{"compound": "P63/mmc MnAs(10-10) on Im-3m Nb(110)", "method": "r2SCAN+rVV10", "work of separation [J/m²]": 2.96, "shortest distance across [Å]": 2.50, "contact potential [eV]": 0.192}
{"compound": "Cs2O(0001) (R-3m) on Ba2NF(0001) (R-3m)", "method": "r2SCAN+rVV10", "work of separation [J/m²]": 0.288, "shortest distance across [Å]": 3.43, "interface dipole [eV]": -0.361}
{"compound": "YGa2(10-11) (P6/mmm) on Cd(0001) (P6_3/mmc)", "method": "r2SCAN+rVV10", "work of separation [J/m²]": 1.31, "shortest distance across [Å]": 2.67, "contact potential [eV]": 0.300}
{"compound": "Ti5Si4(001) (P4_12_12) on LuPd(100) (Pm-3m)", "method": "r2SCAN+rVV10", "work of separation [J/m²]": 3.26, "shortest distance across [Å]": 2.34, "contact potential [eV]": -0.147}
{"compound": "ZrC(100) (Fm-3m) on Ba3W2O9(11-20) (R-3c)", "method": "r2SCAN+rVV10", "remark": "this method failed a lab check: work of separation", "work of separation [J/m²]": 0.569}
{"compound": "CdSnAs2(110) (I-42d) on CuInTe2(110) (I-42d)", "method": "r2SCAN+rVV10", "work of separation [J/m²]": 1.13, "shortest distance across [Å]": 2.36, "interface dipole [eV]": 0.0718}
{"compound": "Pm-3m NiAl(111) on C2/c Y2SiO5(10-1)", "method": "r2SCAN+rVV10", "remark": "this method failed a lab check: work of separation", "work of separation [J/m²]": 1.39}
{"compound": "Pnma Ca2Sn(001) on I41/amd TiO2(101)", "method": "r2SCAN+rVV10", "work of separation [J/m²]": 1.43, "shortest distance across [Å]": 2.18, "interface dipole [eV]": -2.37}
{"compound": "Sn(110) (I4_1/amd) on Ti3SiC2(10-12) (P6_3/mmc), coincidence cell 3", "method": "r2SCAN+rVV10", "work of separation [J/m²]": 1.80, "shortest distance across [Å]": 2.21, "contact potential [eV]": -0.0948}
{"compound": "Pmc21 AlInN2(100) [wurtzite (11-20)] on P63mc ZnO(11-20), fit 2", "method": "r2SCAN+rVV10", "work of separation [J/m²]": 4.00, "shortest distance across [Å]": 1.84, "interface dipole [eV]": 0.534}
{"compound": "BiCuS2(001) (Pnma) on BaTiO3(100) (P4mm)", "method": "r2SCAN+rVV10", "work of separation [J/m²]": 0.569, "shortest distance across [Å]": 1.93, "interface dipole [eV]": 2.17}
{"compound": "Pm-3m ScAl3(110) on Fd-3m Lu2Sn2O7(110)", "method": "r2SCAN+rVV10", "remark": "this method failed a lab check: work of separation", "work of separation [J/m²]": 3.29}
{"compound": "Au(100) (Fm-3m) on Ba2ZnO3(001) (C2/c), coincidence cell 2", "method": "r2SCAN+rVV10", "remark": "this method failed a lab check: work of separation", "work of separation [J/m²]": 0.969}
{"compound": "Pnma SnS(100) on Fd-3m Si(110), fit 2", "method": "r2SCAN+rVV10", "work of separation [J/m²]": 0.923, "shortest distance across [Å]": 2.17, "interface dipole [eV]": -0.902}
{"compound": "Pm-3m TmTl(111) on Fm-3m Ca(111)", "method": "r2SCAN+rVV10", "work of separation [J/m²]": 1.61, "shortest distance across [Å]": 2.95, "contact potential [eV]": 1.15}
{"compound": "Cu3NbSe4(110) (P-43m) on Co3O4(110) (Fd-3m)", "method": "r2SCAN+rVV10", "work of separation [J/m²]": 1.47, "shortest distance across [Å]": 2.03, "interface dipole [eV]": -0.505}
{"compound": "W(100) (Im-3m) on KAlF4(001) (P4/mbm)", "method": "r2SCAN+rVV10", "remark": "this method failed a lab check: work of separation", "work of separation [J/m²]": 0.188}
{"compound": "Pm-3m SrMg(110) on Fd-3m LuRh2(110)", "method": "r2SCAN+rVV10", "work of separation [J/m²]": 2.64, "shortest distance across [Å]": 2.59, "contact potential [eV]": -1.45}
{"compound": "Fd-3m Bi2Ru2O7(100) on Fm-3m TaN(100)", "method": "r2SCAN+rVV10", "work of separation [J/m²]": 2.68, "shortest distance across [Å]": 1.77, "contact potential [eV]": 1.78}
{"compound": "MgCu2(100) (Fd-3m) on Cu3TaSe4(100) (P-43m)", "method": "r2SCAN+rVV10", "remark": "this method failed a lab check: work of separation", "work of separation [J/m²]": 1.16}
{"compound": "NaMgAs(001) (P4/nmm) on CsGeI3(11-20) (R3m)", "method": "r2SCAN+rVV10", "work of separation [J/m²]": 0.169, "shortest distance across [Å]": 2.98, "interface dipole [eV]": -1.07}
{"compound": "Pb(111) (Fm-3m) on SrH2(001) (Pnma), coincidence cell 4", "method": "r2SCAN+rVV10", "remark": "this method failed a lab check: work of separation", "work of separation [J/m²]": 0.514}
{"compound": "P42/mnm MgF2(110) on Imma Zn2SnO4(001) [spinel (100)]", "method": "r2SCAN+rVV10", "work of separation [J/m²]": 0.619, "shortest distance across [Å]": 2.03, "interface dipole [eV]": 1.72}
{"compound": "Fm-3m NbN(100) on Cc Ga2Se3(010)", "method": "r2SCAN+rVV10", "remark": "this method failed a lab check: work of separation", "work of separation [J/m²]": 1.07}